Simulation summary

We ran transition-state theory on ωB97M-V//r²SCAN+rVV10 on the reaction O-[C3H9Si]* + Ru(EtCp)2 → O-Ru(EtCp)* + [C3H9Si]EtCp (Ru(EtCp)2 = bis(ethylcyclopentadienyl)ruthenium) at a full inhibitor layer of (dimethylamino)trimethylsilane (bound by SiMe3(NMe2) + H* → SiC3H9* + C2H7N; 0.7 per nm²) on methylated a-SiO2 representing SiOCH, with surface densities of 2.8 nm⁻² for Si-CH3 and 1.4 nm⁻² for OH (1.45 nm² cell, gas at 10 Pa) (remark: not checked against measurements; a higher saddle may lie on the way; from a constrained structure, not a true saddle; one patch of a glass that a learned potential made; the slab may have a lower form; with estimated vibrations) and found that its log k (base 10, k in s⁻¹) for the surface reaction from the adsorbed state at 250 °C is -24.1.